When a (1 0 0)-oriented surface of NaCuZrTe$_{3}$ in Pnma (22.1 Å thick) is calculated with SCAN+rVV10, the IP is 3.6 eV. When a (0 1 0)-oriented surface of GeS$_{2}$ in Fdd2 (9.4 Å thick) is calculated with HSE06, the IP is 7.0 eV. We ran HSEsol+SOC on a (0 0 1)-oriented surface of KGeTe$_{3}$ in P-1 (6.5 Å thick) and found that its IP is 3.9 eV. When a (0 1 0)-oriented surface of MgZn$_{2}$S$_{2}$Se in Imm2 (11.8 Å thick) is calculated with vdW-DF2, the IP is 6.2 eV. When germanium substituting for tin (Ge$_\text{Sn}$) in a sheet of Ac$_{2}$SnAt$_{2}$ (sublattice concentration 1/7) is calculated with HISS, the IP is 4.8 eV. When a (0 1 0)-oriented surface of Li$_{2}$NbO$_{3}$ in C2/m (8.8 Å thick) is calculated with BEEF-vdW, the IP is 4.5 eV. We ran r2SCAN on a (1 0 0)-oriented surface of Rb$_{2}$MgClBr$_{3}$ in Immm (7.5 Å thick) and found that its IP is 5.7 eV. We ran r2SCAN on a (11-20)-oriented surface of KLiTlSb in R3m (7.1 Å thick) and found that its IP is 3.6 eV.